DFT results

InGaZnO₄ in the amorphous phase, O atom (bonded to 2 In and 1 Ga; 2.79 Å from the defect) at interstitial H (charge +1; as a hydroxyl; nearest metals In at 2.3 Å, Ga at 2.4 Å, In at 2.5 Å, Ga at 2.6 Å and Ga at 2.9 Å) / HSE06 on r2SCAN geometries (remark: such values missed their lab check; a learned potential made the glass) / ¹⁷O quadrupolar coupling constant C_Q 6.26 MHz
clean Pt(111), inhibitor layer of trimethoxy(propyl)silane (bound by Si(nPr)(OMe)3 → SiC6H15O3* + ½ H2), 1.67 nm² cell / r2SCAN+rVV10 (remark: this method missed its lab check on layers' densities and losses) / reaction energy per newly adsorbed molecule as the surface density rises from 0 to 0.6 molecules/nm² -1.28 eV / reaction energy per newly adsorbed molecule as the surface density rises from 0.6 to 1.2 molecules/nm² -1.06 eV / reaction energy per newly adsorbed molecule as the surface density rises from 1.2 to 1.8 molecules/nm² -0.97 eV / reaction energy per newly adsorbed molecule as the surface density rises from 1.8 to 2.4 molecules/nm² 0.34 eV
SnF₂I + F⁺ + 2e⁻ channel in the electron ionization of gas-phase SnF₃I / B2GP-PLYP-D3(BJ)//ωB97X-D3(BJ) (remark: not checked against measurements) / reaction threshold energy from thermochemistry at 0 K 21.84 eV
oxygen vacancy near the a-Al₂O₃/a-InGaZn₄O₇ interface, 0.4 Å into the amorphous Al2O3 from interface 2, at a site bonded to 2 Al + 1 In / HSE06 hybrid DFT (remark: one site in one model; one charge is only metastable; a nearby site is lower; a lower state of another sort isn't counted; includes a wider rearrangement of the stack; not converged with the cell's size; an unsure charge correction; a lower structure may be missing; this method missed its lab check) / +2/0 CTL referenced to the VBM of amorphous Al₂O₃ 3.15 eV / trap depth below the conduction band of amorphous Al₂O₃, +2/0 transition 2.29 eV
WSi₂ (I4/mmm), self-supporting film (orientation (001), thickness 1.95 nm), 15 atomic layers, both faces Si-terminated and cut 1.29 Å above the next W layer, 300 K, current along [010] / RPBE on rescaled r2SCAN geometries (remark: not checked against measurements) / width-normalized ballistic conductance at ΔE_F = -0.2 eV 9.34 G₀/nm / width-normalized ballistic conductance at ΔE_F = -0.1 eV 7.52 G₀/nm / width-normalized ballistic conductance at ΔE_F = +0.1 eV 7.35 G₀/nm / width-normalized ballistic conductance at ΔE_F = +0.2 eV 9.84 G₀/nm
AlHI* → AlH* + I* on the Al-terminated Al₃Ta(110) surface / optB88-vdW//rev-vdW-DF2 (remark: this method puts whole depositions too far uphill) / ΔE_rxn (species adsorbed separately) 0.33 eV
Cr monomer on Co(0001) / RPBE (remark: the same calculation in r2SCAN+rVV10 missed its lab check on metal adatoms; functionals disagree on its spin) / adsorption energy relative to the free atom (negative = bound) -2.384 eV
the reaction SiCl3OC(CH3)(CHC(CH3)(O))* → SiCl2OC(CH3)(CHC(CH3)(O))* + Cl* on Si-terminated PtSi(011) (axes b < a < c) / harmonic transition-state theory on optB88-vdW//rev-vdW-DF2 (remark: the same calculation in rev-vdW-DF2 missed its lab check on barriers) / log10(k_rev/s⁻¹) at 300 °C, per site at unit coverages -5.9 / log₁₀ of the surface reaction probability per collision from the gas phase at 300 °C 0.0
gas-phase ligand exchange Hf(N(CH3)2)4 + BH3 → HfH(N(CH3)2)3 + BH2N(CH3)2 / r2SCAN-D4//ωB97X-D3(BJ) (remark: not checked against measurements) / TS enthalpy at 298 K relative to separated reactants (singlet pathway, step 2 of 2) -121.6 kJ mol⁻¹
gas-phase reaction Al(CH3CH(CH2)CH3)2(CH3O) → Al(CH3CH(CH2)CH3)(CH3O) + CH3CH(CH2)CH3 / a collision-limit estimate on r2SCAN-D4//PBE0-D3(BJ) with Lindemann falloff (remark: not checked against measurements) / log10 of an upper bound on the rate constant in s⁻¹ at 300 °C, in 100 Pa of N₂ -6.6
the reaction Ru(acac)3* + O* → Ru(CH3C(O)CHC(CH2)O)(acac)2* + OH* on Ru(0001) precovered with 5.0 O per nm², 1.59 nm² cell, acac: acetylacetonate / optB88-vdW//rev-vdW-DF2 (remark: the same calculation in rev-vdW-DF2 missed its lab check on clean surfaces' barriers) / E_TS − E_IS, with the reactants adsorbed separately as the initial state 0.98 eV
(100) HfF₄, reaction HfI* + F* + SiI4(g) → HfI2* + SiFI3(g) at a top Hf atom (originally bonded to 6 F), 1.52 nm² cell / RPBE//r2SCAN+rVV10 (remark: not checked against measurements; a state may be metastable) / ΔE of ligand uptake 0.59 eV
aqueous-phase rupture of the Si–O linkage by HF in gallium silicate modeled as the cluster Si(OH)₃-OGa(OH)₂(H₂O), 3 further explicit waters, etchant at 1 mol/L, associative path / LC-ωPBE-D3(BJ)/SMD//B3LYP-D4 (remark: this method missed its lab check; the change with temperature is unreliable; the metal has fewer neighbors than in many solids, so may react far more easily than its film; the metal may hold too few waters; forms with a further bridge, which can be much lower, were left out) / log10 of the Eyring rate constant per bond (s⁻¹) at 80 °C and 1 M etchant 4.8
bare TiN(100) slab, reaction [C4H9S]* + RuCp2 → C5H5* + [C4H9S]Ru(C5H5) (RuCp2 = bis(cyclopentadienyl)ruthenium) at a full inhibitor layer of butanethiol (bound by BuSH → C4H9S* + ½ H2; 5.6 per nm²), 1.78 nm² cell, gas at 10 Pa / transition-state theory on optB88-vdW//r2SCAN+rVV10 (remark: not checked against measurements; from a constrained structure, not a true saddle; the final products' energy is unknown; the reference layer relaxed to a lower form; with estimated vibrations) / log10 of the net rate per site in s⁻¹ at 150 °C, ignoring competing reactions -77.5 / log10 of the net rate per site in s⁻¹ at 250 °C, ignoring competing reactions -62.6 / log10 of the net rate per site in s⁻¹ at 350 °C, ignoring competing reactions -52.5
m-HfO₂, substitutional N on the O site paired with substitutional S on the O site (NO–SO), charge +1, on the O site with 3 Hf at 2.04 to 2.14 Å, atom: N with 1 S at 1.72 Å and 3 Hf at 2.11 to 2.22 Å, part of the defect / r2SCAN meta-GGA / ground-state q_Bader(N) -1.38 e
vacuum-separated HfO₂ (101) slab containing 6 cation planes and constructed from the tetragonal structure (space group P42/nmc), indexed on a 3.6 × 3.6 × 5.2 Å cell, 1×2 cell, bare, doped with 2 Al for Hf and 1 O vacancy per 89 Å² cell, dopants in the middle layers / r2SCAN+rVV10 (remark: not checked against measurements; the doped film is only metastable) / avg. effective CN of Al 4.1 / avg. bond length (Al) 1.833 angstrom / average Bader charge of Al 2.51 e / distance between the two closest Al atoms 3.85 angstrom / minimum Al–oxygen vacancy separation 2.28 angstrom / average change in bond vectors far from the dopants 0.08 angstrom
clean Si(001)-(2×1), reaction PH3(g) → PH2* + H* (dissociative adsorption; PH2 goes to the Si atom and H to the As atom) at the two atoms of one dimer (bare Si and bare As), 2.36 nm² cell / RPBE//r2SCAN+rVV10 (remark: not checked against measurements) / ΔE_rxn from the separated reactants to the product -0.60 eV
Al(CH₃)₃F* → Al(CH₃)₂F* + CH₃* on Mo(111) / RPBE//rev-vdW-DF2 (remark: no saddle, as the path falls straight to the products) / peak energy of the proposed reaction pathway with respect to the adsorbed reactant 0.24 eV
free pair of neutral nickel and tin atoms, lowest electronic state found, spin-unrestricted / scalar-relativistic r2SCAN / net number of unpaired spins at a separation of 0.3 Å 0.00 / net number of unpaired spins at a separation of 0.35 Å 2 / net number of unpaired spins at a separation of 0.4 Å 0.00 / net number of unpaired spins at a separation of 0.45 Å 2 / net number of unpaired spins at a separation of 0.5 Å 2 / net number of unpaired spins at a separation of 0.6 Å 2
a single Ru adatom at a close-packed step of W(110) / RPBE / adsorption energy difference between the foot of the step and the terrace (step minus terrace, negative if the step is favored) 0.004 eV
AbbA-BccB-CaaC-stacked 3-layer GaS, sites lettered from the bottom, anions in capitals / optB86b-vdW (remark: not checked against measurements) / avg. ESP at layer 2 atoms minus avg. ESP at layer 1 atoms (bottom-up numbering) -9.1 mV / avg. ESP at layer 3 atoms minus avg. ESP at layer 2 atoms (bottom-up numbering) -22.0 mV
reaction Ti(C6H6)* → Ti* + C6H6* on Al-terminated γ-TiAl(110) / optB88-vdW//rev-vdW-DF2 (remark: this method puts whole depositions too far uphill) / ΔE_rxn (species adsorbed separately) 1.84 eV
the aqueous cleavage of the Si-N bond of Si(NH2)3-NHSi(CH3)3 (a cluster model of SiCN) by OH⁻, 3 further explicit waters, etchant at 1 mol/L, associative path / ωB97M-V/SMD//B3LYP-D4 (remark: this method missed its lab check; ωB97M-V's Si-N barriers are far below those from measured etch rates) / maximum Gibbs energy rise from the reactants or any minimum to a later transition state at 25 °C 71.5 kJ mol⁻¹ / log10 of the Eyring rate constant per bond (s⁻¹) at 25 °C and 1 M etchant 0.3 / log_10 of the per-bond second-order Eyring rate constant (M⁻¹ s⁻¹) at 25 °C in the dilute limit 0.3
gaseous Si(NMe2)2(NEtMe), name: bis(dimethylamido)(ethylmethylamido)silicon / binary-encounter-Bethe (BEB) theory on Hartree-Fock orbitals with an ωB97M-V threshold (remark: not checked against measurements) / Maxwellian-averaged ionization rate coefficient at an electron temperature of 2 eV 1.4e-15 m³/s / Maxwellian-averaged ionization rate coefficient at an electron temperature of 3 eV 7.4e-15 m³/s / Maxwellian-averaged ionization rate coefficient at an electron temperature of 5 eV 4e-14 m³/s / Maxwellian-averaged ionization rate coefficient at an electron temperature of 10 eV 2e-13 m³/s
In-Zn-O in the amorphous phase (In:Zn at. ratio 1:1), O atom (bonded to 3 In and 1 Zn; 3.08 Å from the defect) at an O vacancy (charge 0; the missing O was bonded to 1 In and 3 Zn; nearest metals In at 1.5 Å, Zn at 1.7 Å, Zn at 2.4 Å, Zn at 2.4 Å and In at 3.4 Å) / r2SCAN meta-GGA (remark: not checked against measurements; a learned potential made the glass; with the core hole its sign may differ) / O 1s XPS binding energy shift (initial-state approximation) referenced to the mean of all O sites in the defect-free film 0.43 eV / initial-state oxygen 1s core-electron binding energy minus that of the same atom without the defect 0.07 eV
Cu2O(100) with 5.6 bridging OH per nm² (a model of copper's native oxide) versus amorphous SiO2 with 4.1 OH per nm², initial uptake of HfCl4 after the inhibitor butanethiol (100 Pa; a full layer wherever it stays), precursor at 10 Pa / transition-state theory on optB88-vdW//r2SCAN+rVV10 (no better than guessing on published processes) (remark: r2SCAN+rVV10 missed its lab check on sticking probabilities; first steps on ideal surfaces, not a film's selectivity; one patch of a glass that a learned potential made; the limits are for a further step that takes 1 s or no time; the slab has a lower form; this approach missed its lab check on selectivity; uptake on oxidised Cu may be too low) / lower limit of log10 of the uptake rate on oxidised Cu over that on SiO₂ at 150 °C -50.5 / lower limit of log10 of the uptake rate on oxidised Cu over that on SiO₂ at 250 °C -41.6 / lower limit of log10 of the uptake rate on oxidised Cu over that on SiO₂ at 350 °C -35.5 / upper limit of lg(R_Cu,ox/R_SiO₂) at T = 150 °C -48.4 / upper limit of lg(R_Cu,ox/R_SiO₂) at T = 250 °C -39.9 / upper limit of lg(R_Cu,ox/R_SiO₂) at T = 350 °C -34.1
free pair of neutral lithium and cobalt atoms, lowest electronic state found, the interaction energy over the bare nuclei's repulsion / scalar-relativistic r2SCAN (remark: not checked against measurements; r2SCAN's free Co atom has a configuration that isn't the lowest in CCSD(T)) / screening function Φ(R = 1.1 Å) 0.00706 / screening function Φ(R = 1.2 Å) 0.00480 / screening function Φ(R = 1.3 Å) 0.00325 / screening function Φ(R = 1.4 Å) 0.00205 / screening function Φ(R = 1.5 Å) 0.00101 / screening function Φ(R = 1.6 Å) 8.9e-05
RuAl (Pm3̄m), vacancy-mediated migration of Pd, on Ru's site, paired with a vacancy of Ru, rich limits set by the pure elements or spontaneous vacancies, ignoring other compounds / PBEsol on r2SCAN geometries (remark: the same calculation in r2SCAN missed its lab check; diffusion in real samples may be far faster) / Ru-rich activation energy for diffusion via equilibrium vacancies 4.10 eV / Al-rich activation energy for diffusion via equilibrium vacancies 2.85 eV
diamond cubic Si (Fd-3m), Nb on Si's site, charge +1, Nb relaxed off the site, no free-carrier scattering, 1e20 defects/cm³ / HSE06 (partly with r2SCAN force constants) + T-matrix and Boltzmann transport (remark: the same calculation in r2SCAN missed its lab check on dopants that give free carriers; from a small supercell, whose images affect the defect strongly) / ⟨τ_ph-def⁻¹⟩ at 1 THz (IFC perturbation only) 0.18 ns⁻¹ / ⟨τ_ph-def⁻¹⟩ at 1.5 THz (IFC perturbation only) 1.0 ns⁻¹ / ⟨τ_ph-def⁻¹⟩ at 2 THz (IFC perturbation only) 3.7 ns⁻¹ / ⟨τ_ph-def⁻¹⟩ at 3 THz (IFC perturbation only) 43 ns⁻¹ / ⟨τ_ph-def⁻¹⟩ at 4 THz (IFC perturbation only) 130 ns⁻¹ / ⟨τ_ph-def⁻¹⟩ at 6 THz (IFC perturbation only) 120 ns⁻¹
(N₂)_i in amorphous In–Ga–Zn–O (In:Ga:Zn = 3:1:1), at a site beside a void where it rests at charge 0 as an N2 molecule, with N bonded to no metal, and N bonded to no metal, Fermi level at the conduction band minimum, against N2 gas / HSE06 (relaxed in HSE06) (remark: a learned potential made the glass; not checked against measurements; without dispersion; one site in one model) / formation energy of the defect in the 0 charge state 0.40 eV
dissociation of adsorbed Ni(CH₃N(CH₃)CH₂C(CH₃)O) into adsorbed Ni and adsorbed CH₃N(CH₃)CH₂C(CH₃)O on Al/Ni-terminated NiAl(110) / RPBE//rev-vdW-DF2 (remark: this method puts whole depositions too far uphill) / ΔE_rxn (species adsorbed separately) 0.78 eV
ferroelectric orthorhombic (Pca2_1) ZrO₂ with 6.25% uncompensated oxygen vacancies (per O site), stress-free, Zr32O60 cell / r2SCAN+rVV10 (remark: not checked against measurements) / orientationally averaged static dielectric constant, clamped cell 25.0 / ⟨ε_∞⟩ 6.02 / static dielectric constant along the long a axis at fixed strain 22.2 / static relative permittivity ε_r along the b axis at constant strain 26.3 / polar-axis (c) static dielectric constant, strain-clamped 26.6